Simulation summary

Crystal & Symmetry & System & Theory & Total magnetization of the cell [μ_B] & Maximum local spin moment [μ_B] \\
\hline
CsI3 & Pnma & Te substituting for I (4-fold site), 8.33% Te & SCAN & 1 & 0.262 \\
Ga$_4$TeSe$_2$S & P3m1 & neutral S$_\text{Ga}$ defect (site 3 of 4), 32-atom cell & r²SCAN+D3(BJ) & 0.963 & 0.325 \\